DFT results

NaAlAsI in Fmmm (+1% biaxial strain in the (010) plane, other dimensions held) was studied in HSE06@PBE, where its theoretical smallest direct gap equals 2.010 eV.